{"formula": "Pb5SnS6", "sg": "P2/m", "xc": "DFT-PBEsol", "ΔH_f [eV per atom]": -0.5}